Calculated properties

Within r2SCAN+rVV10, triclinic C15H10BrClO [P-1, triclinic] is found to have a formation energy of -0.04 eV atom⁻¹.

Zn4Al3 [C2/m] was studied in r2SCAN, where its formation energy equals 0.08 eV atom⁻¹.

Co3B [Cmcm] was studied in r2SCAN, where its formation energy equals -0.10 eV atom⁻¹.

In experiments on Ni2O3 (phase not stated), the formation enthalpy is -490 kJ/mol (298 K). bixbyite-type Ni2O3 was studied in r2SCAN+U, where its formation energy equals -0.92 eV atom⁻¹.

orthorhombic yttrium zirconium cobalt boride (YZrCo6B4) [Pmmm, orthorhombic] was studied in r2SCAN, where its formation energy equals -0.44 eV atom⁻¹.

Within r2SCAN, triclinic lead indium fluoride (PbInF4) [P-1, triclinic] is found to have a formation energy of -2.49 eV atom⁻¹.

Within r2SCAN, Ba2NiZnN [P4/mmm] is found to have a formation energy of -0.34 eV atom⁻¹.

Within r2SCAN, orthorhombic Ca-Cu-Au compound Ca3Cu2Au9 [Immm, orthorhombic] is found to have a formation energy of -0.49 eV atom⁻¹.

Measurements on ZrZn2 (Fd-3m) find a formation enthalpy of -148 kJ/mol (298 K). Within r2SCAN, hexagonal Zr-Zn compound ZrZn2 [P6/mmm, hexagonal] is found to have a formation energy of -0.35 eV atom⁻¹.

ZrAl3-type Pd3In [I4/mmm] was studied in r2SCAN, where its formation energy equals -0.50 eV atom⁻¹.

KBaBiO4 [I4mm] was studied in r2SCAN, where its formation energy equals -1.84 eV atom⁻¹.

tetragonal Al2PtIrNi2Zr2 [P-4m2, tetragonal] was studied in r2SCAN, where its formation energy equals -0.82 eV atom⁻¹.

hexagonal La-Ir-In compound La8IrIn3 [P6_3mc, hexagonal] was studied in r2SCAN, where its formation energy equals -0.57 eV atom⁻¹.

Within r2SCAN, orthorhombic Ta-W-Mo compound Ta6WMo5 [Immm, orthorhombic] is found to have a formation energy of -0.18 eV atom⁻¹.

TlAuBr3 [Cmc21] was studied in r2SCAN+rVV10, where its formation energy equals -0.49 eV atom⁻¹.

Sc4Zn2Ga5 [P2/m] was studied in r2SCAN, where its formation energy equals -0.51 eV atom⁻¹.

cubic rubidium magnesium vanadium fluoride (Rb4Mg3VF12) [Im-3m, cubic] was studied in r2SCAN+U, where its formation energy equals -3.43 eV atom⁻¹.

Within r2SCAN+rVV10, monoclinic potassium actinium tin sulfide (KAcSnS4) [P2_1/m, monoclinic] is found to have a formation energy of -1.50 eV atom⁻¹.

rhombohedral EuZrB2O6 [R-3, rhombohedral] was studied in r2SCAN, where its formation energy equals -3.14 eV atom⁻¹.

Within r2SCAN, orthorhombic calcium yttrium cobalt silicide (CaYCo2Si4) [Amm2, orthorhombic] is found to have a formation energy of -0.61 eV atom⁻¹.

Within r2SCAN, trigonal Pu2O2CN2 [P-3m1, trigonal] is found to have a formation energy of -2.08 eV atom⁻¹.

Within r2SCAN+rVV10, K3AgAu2Cl9 [P-3m1] is found to have a formation energy of -1.23 eV atom⁻¹.

Tl2PaNp2Se6 [C2/m] was studied in r2SCAN+rVV10, where its formation energy equals -1.42 eV atom⁻¹.

Within r2SCAN, tetragonal Mn-Pd-In compound MnPd12In3 [P4/mmm, tetragonal] is found to have a formation energy of -0.44 eV atom⁻¹.

Within r2SCAN, tetragonal Sr-Ag-Zn-Sn compound Sr2Ag4ZnSn3 [P-4m2, tetragonal] is found to have a formation energy of -0.33 eV atom⁻¹.

tetragonal Ca-La-In compound CaLaIn2 [P4/mmm, tetragonal] was studied in r2SCAN, where its formation energy equals -0.60 eV atom⁻¹.

orthorhombic yttrium silver bismuth sulfide (YAgBi2S5) [Cmc2_1, orthorhombic] was studied in r2SCAN+rVV10, where its formation energy equals -0.89 eV atom⁻¹.

Within r2SCAN, orthorhombic Pd-Al compound Pd5Al2 [Ibam, orthorhombic] is found to have a formation energy of -0.69 eV atom⁻¹.

orthorhombic MgMn2O9P2 [Pnma, orthorhombic] was studied in r2SCAN+U, where its formation energy equals -2.44 eV atom⁻¹.

Within r2SCAN, monoclinic Ca-Pt-Ga compound Ca4PtGa [C2/c, monoclinic] is found to have a formation energy of -0.56 eV atom⁻¹.

triclinic C15H11MnN12 [P-1, triclinic] was studied in r2SCAN+rVV10, where its formation energy equals 0.11 eV atom⁻¹.

monoclinic cobalt ruthenium fluoride (CoRuF5) [C2/c, monoclinic] was studied in r2SCAN+U, where its formation energy equals -2.01 eV atom⁻¹.